Compound, Symmetry, Functional, Average DOS within approximately ±0.2 eV of the Fermi level [states/eV per atom]
tetragonal Ta₆HfRu, No. 139, optB86b-vdW, 0.971
hexagonal Mo₂WN, No. 194, r2SCAN+rVV10, 0.646